Computed values

Calculations on LiP₂ (C2/m, No. 12) with r2SCAN yield an E_f of -0.41 eV atom⁻¹. Calculations on AgIrO2 (R-3m) with r2SCAN+rVV10 yield a low-frequency dielectric constant of 12.1. Calculations on Pt2Ga (Fm-3m) with r2SCAN yield a ρ(300 K) for 8 nm × 8 nm wire from r2SCAN of 18.5 uOhm cm. Calculations on ThAc₃ (P4/mmm, No. 123) with r2SCAN yield a magnetization M of 0.00 μ_B/atom. With r2SCAN, we obtain for Ga₂NiY (Cmcm, No. 63) a highest Γ-point phonon frequency without LO–TO splitting of 235 cm-1, a frequency of the lowest-lying optical mode of 102 cm-1 and an Y vibrational wavenumber (in phase with its own images) of 147 cm-1. With r2SCAN, we obtain for LiAsTe2 (Cc) a hole effective mass in the heaviest direction of 2.37 mₑ, an energy separation to the next band at the valence band maximum of 0.88 eV, a minimum CB to CB+1 separation ΔE_min around the CBM of 1.19 eV, a smallest separation ΔE_min to the next band for near-edge hole states of 0.00 eV, a magnitude of the exchange splitting of the conduction band edge of 0.00 eV and an abs(Ev↑ − Ev↓) of 0.00 eV. With PBEsol, we obtain for Ru₂LuGe₂ (I4/mmm, No. 139) an electron-phonon-coupling-weighted log-average phonon energy of 13.1 meV and an electron–phonon coupling constant times mean square phonon energy of 107 meV². With r2SCAN+rVV10, we obtain for Bi₂KPo₂ (R3̄m, No. 166) an E_f of -0.23 eV atom⁻¹.